According to PET-OMat-S (machine-learned potential), AuAg<sub>2</sub>In (P3m1) has an elastic constant C44 of 28.46 GPa, a Poisson's ratio (Hill average) of 0.406, a longitudinal speed of sound in a polycrystal of 2.752 km/s, a transverse speed of sound in a polycrystal of 1.093 km/s and an elastic Debye temperature of 136.6 K.
At the r²SCAN level, NaLaTi<sub>2</sub>S<sub>6</sub> (P4/mmm) shows a calculated band gap of 0.0 eV.